Computed values

* indium dopant replacing silicon at site 4 of atomic plane 2 (coordinated by 4 Si) at the interface between silicon and amorphous Ti0.50Si0.50, sample 24: PET-MAD (a learned potential, unrelaxed) ΔE_seg (bulk reference) -0.251 eV